Computed values

compound & functional & remark & thermochemical threshold energy at 0 K [eV] \\
\hline
gas-phase ion-pair formation e⁻ + LaH(iPr)2 → La(iPr)2⁺ + H⁻ + e⁻ & r²SCAN-D4//ωB97X-D3(BJ) & not checked against measurements & 6.56 \\